Calculated properties

crystal; symmetry; case; method; net spin moment of the cell [μB]; largest spin moment on one atom [μB]
AgCu2PS4; Pmn21; Mo substituting for P, 1 in 4; DFT (LDA); 1; 0.620
zinc-blende GaN; F-43m; Cr substituting for Ga, 3.7% Cr; DFT-r2SCAN; 2.963; 2.440